| crystal | system | theory | remark | result |
|---|---|---|---|---|
| gas-phase reaction SiCl2F2 → SiClF2 + Cl | - | CCSD(T)//PBE0-D3(BJ) | - | reaction enthalpy at 298 K 477.7 kJ/mol |
| gas-phase reaction Zn(OEt)2 + NH3 → Zn(NH2)(OEt) + EtOH | - | CCSD(T)//PBE0-D3(BJ) | not checked against measurements | reaction enthalpy at 298 K 17.9 kJ/mol |
| gas-phase reaction Y(iPr-fmd)3 + H2O → Y(OH)(iPr-fmd)2 + HiPr-fmd | iPr-fmd: N,N'-diisopropylformamidinato | r2SCAN-D4//PBE0-D3(BJ) | not checked against measurements | reaction enthalpy at 298 K 35.8 kJ/mol |
| gas-phase reaction Ir(C2H4)2Cp → Ir(C2H4)2 + Cp | - | r2SCAN+rVV10//PBE0-D3(BJ) | not checked against measurements | reaction enthalpy at 298 K 340.7 kJ/mol |
| gas-phase reaction Sb(OEt)3 → Sb(OH)(OEt)2 + C2H4 | - | r2SCAN-D4//PBE0-D3(BJ) | not checked against measurements | reaction enthalpy at 298 K 59.0 kJ/mol |
| the gas-phase reaction W(NEt2)5 → W(NHEt)(NEt2)4 + C2H4 | - | ωB97M-V//PBE0-D3(BJ) | not checked against measurements | reaction enthalpy at 298 K 39.5 kJ/mol; Gibbs energy change on reaction at 298 K and 1 bar -15 kJ/mol; Gibbs energy change on reaction at 500 K and 1 bar -53 kJ/mol; Gibbs energy change on reaction at 700 K and 1 bar -89 kJ/mol |
| gas-phase ligand-exchange reaction NbF5 + TiCl4 → NbClF4 + TiCl3F | - | PW6B95-D3(BJ)//ωB97X-D3(BJ) | not checked against measurements | enthalpy of reaction at 298 K 4.6 kJ/mol |
| gas-phase reaction BCl3 + HN(CH3)2 → BCl2N(CH3)2 + HCl | - | ωB97M-V//ωB97X-D3(BJ) | - | enthalpy of reaction at 298 K -68.0 kJ/mol; reaction Gibbs energy ΔrG at 100 °C and 1 bar -60.3 kJ/mol; reaction Gibbs energy ΔrG at 200 °C and 1 bar -58.3 kJ/mol; reaction Gibbs energy ΔrG at 300 °C and 1 bar -56.3 kJ/mol; reaction Gibbs energy ΔrG at 400 °C and 1 bar -54.5 kJ/mol |
| gas-phase reaction Rh(acac)(cod) → Rh(cyclo[CH2CH2CHCHCH2CHCHCH])(acac) + H | acac: acetylacetonate, cod: 1,5-cyclooctadiene | optB88-vdW//PBE0-D3(BJ) | not checked against measurements | reaction enthalpy at 298 K 356.2 kJ/mol |
| the gas-phase reaction TiI4 + SiH4 → TiHI3 + SiH3I | - | PBE0-D3(BJ) | not checked against measurements | reaction enthalpy at 298 K 100.8 kJ/mol; ΔS of reaction at T = 298 K and p = 1 bar 42 J/(mol K) |
| gas-phase abstraction Ir(EtCp)(chd) + OH → Ir(cyclo[C(CH2CH2)CHCHCHCH])(chd) + H2O | chd: 1,3-cyclohexadiene | PW6B95-D3(BJ)//ωB97X-D3(BJ) | the same calculation in ωB97M-V missed its lab check on transition metals' reaction enthalpies | enthalpy of reaction at 298 K -66.3 kJ/mol |
| gas-phase ligand-exchange reaction IrF6 + SiH2I2 → IrF5I + SiH2FI | - | PBE0-D3(BJ)//ωB97X-D3(BJ) | not checked against measurements; strong spin-orbit coupling is left out | enthalpy of reaction at 298 K -118.0 kJ/mol |